DFT results

Task: estimate the HSE06 on r2SCAN geometries result for an O atom (bonded to 3 In and 1 Zn; 2.27 Å from the defect) at an O vacancy (charge +2; the missing O was bonded to 2 In, 1 Ga and 1 Zn; nearest metals Ga at 2.0 Å, Zn at 2.0 Å, In at 2.2 Å, In at 2.7 Å and In at 2.8 Å) in low-density amorphous InGaZnO4 (5.53 g/cm³) (remark: such values missed their lab check; a learned potential made the glass).
Answer: quadrupole coupling C_Q of ¹⁷O 2.34 MHz